Computed values

## gaseous GaBr3(py)⁺, doublet, cation of: tribromo(pyridine)gallium
ωB97X-D3(BJ) results
largest bromine–gallium–nitrogen bond angle: 113 °